{"compound": "bare TiN(100)", "system": "C atom (bonded to 2 H, N and C; one of 3 alike) of intact adsorbed NEt3, coverage 0.86 per nm²", "method": "PBEsol ΔSCF on r²SCAN+rVV10 geometries", "remark": "not checked against measurements; the hole is probably overscreened in this small cell", "core-level C 1s binding-energy shift (relative to C bonded to 2 H, N and C in gaseous NEt3, after adding the adsorbate-free surface's work function) [eV]": -1.15}
{"compound": "SiCl₃OC(CH₃)(CHC(CH₃)(O))* → acac* + SiCl₃* on Ni/Si-terminated NiSi(111)", "system": "acac: acetylacetonate", "method": "harmonic transition-state theory on rev-vdW-DF2", "remark": "this method missed its lab check on barriers; only an estimate, as no saddle converged", "common logarithm of the rate constant of the back reaction in s⁻¹ per site, at 300 °C and unit coverages": -4.5, "common logarithm of the reaction probability per molecule striking the surface from the gas at 300 °C": 0.0}
{"compound": "porous OSG (SiCOH) with CH3/Si = 2/3 (Si₂₇C₁₈O₄₅H₅₄ cell)", "system": "reaction Si-O + H2 → Si-H + H-O of one molecule with one Si-O bond, at one 1.62 Å bond picked for a low transition state, with the attacked Si bonded to 3 O and 1 C, and the leaving O to 2 Si at an angle of 136° to the bond", "method": "PBE0-D3(BJ) on r²SCAN+rVV10 geometries", "remark": "the glass is a bond-switching model", "computed gamma-point energy gap of the simulation cell before exposure to the molecule [eV]": 7.70, "computed zone-centre energy gap of the cell before the neighbouring molecule reacts [eV]": 7.72, "computed electronic gap of the cell at k = 0 in the transition state (TS) [eV]": 6.20, "computed zone-centre energy gap of the cell at the product geometry [eV]": 7.16}
{"compound": "the gas-phase dissociation RuF(CO)4 → RuF(CO)3 + CO", "method": "PBE0-D3(BJ)//ωB97X-D3(BJ)", "remark": "not checked against measurements", "energy required to break the bond at T = 0 K [eV]": 1.08}
{"compound": "CsCl-type LaTl", "space_group": "Pm3̄m, cubic", "system": "r2SCAN structure", "method": "r²SCAN with spin–orbit coupling + Boltzmann transport with a constant mean free path", "remark": "the same calculation in r2SCAN missed its lab check; the mean Hall coefficient's sign depends on the scattering that is assumed", "weak-field ordinary Hall coefficient at 295 K [×10⁻¹⁰ m³/C]": 3.06}
{"compound": "isolated neutral Ca–Ge diatomic system", "system": "lowest electronic state found, relative to the separate atoms", "method": "scalar-relativistic Hartree-Fock", "remark": "not checked against measurements", "E_int at R = 1.8 Å [eV]": 6.948, "E_int at R = 2 Å [eV]": 3.528, "E_int at R = 2.2 Å [eV]": 1.049, "E_int at R = 2.4 Å [eV]": -0.298}
{"compound": "hydroxylated α-Al₂O₃(0001) slab bearing 15.3 bridging OH per square nanometer of surface", "system": "band of the O-H stretch of OH bonded to two Al (the lower in wavenumber of 2 such; 4 modes per cell) at the reacting site before the step O-H* + HfI4 → O-HfI3* + HI, 1.4 nm² cell", "method": "rev-vdW-DF2", "remark": "such values missed their lab check in r2SCAN+rVV10", "harmonic band position averaged over modes with intensities as weights [cm⁻¹]": 3672}
{"compound": "OH⁻-induced Si–O scission of Si(NH₂)₂(OH)-OSiH₃ (SiON cluster model) in water", "system": "3 further explicit waters, etchant at 1 mol/L, associative path", "method": "r²SCAN-D4/SMD//B3LYP-D4", "remark": "this method missed its lab check", "free energy of activation ΔG_act (25 °C, max. rise from reactants or any prior minimum) [kJ mol⁻¹]": 54.6, "lg(k/s⁻¹) per bond from Eyring theory at 25 °C and c(etchant) = 1 mol/L": 3.2}
{"compound": "single water molecule incorporated molecularly or as two hydroxyl groups in amorphous indium gallium zinc oxide (In:Ga:Zn = 3:1:2)", "system": "at a site beside a void where it rests at charge 0 as two hydroxyls, with O bonded to Zn at 2.06 Å, In at 2.14 Å, and O bonded to Ga at 1.96 Å, In at 2.34 Å, Fermi level at the conduction band minimum, against water vapour", "method": "HSE06", "remark": "a learned potential made the glass; not checked against measurements, and a related check on crystals missed; without dispersion; one site in one model", "E_form, charge state 0 [eV]": -0.72}
{"compound": "gas-phase reaction SiH2(NMe2)2 → SiH(NMe2) + HNMe2", "method": "ωB97M(2)//PBE0-D3(BJ)", "remark": "not checked against measurements", "one-step activation enthalpy at 298 K [kJ mol⁻¹]": 285.0}
{"compound": "isolated neutral Ir–Hg diatomic system", "system": "lowest electronic state found, relative to the separate atoms", "method": "scalar-relativistic CCSD(T)", "remark": "not checked against measurements; lacks spin-orbit coupling, which matters here", "E_int at R = 1.2 Å [eV]": 145.0, "E_int at R = 1.4 Å [eV]": 62.14, "E_int at R = 1.5 Å [eV]": 40.68, "E_int at R = 1.6 Å [eV]": 26.57, "E_int at R = 1.8 Å [eV]": 11.01, "E_int at R = 2.2 Å [eV]": 1.163}
{"compound": "Ce-doped monoclinic ZrO₂ (space group P21/c), 12.5% of cation sites, with the dopants filling adjacent cation planes one after another normal to the b axis of the polar phase", "system": "stress-free, Zr28Ce4O64 cell", "method": "HSE06", "remark": "not checked against measurements", "smallest pseudocubic lattice constant [Å]": 5.201, "intermediate-length cell edge in the pseudocubic setting [Å]": 5.203, "longest pseudocubic lattice constant [Å]": 5.382}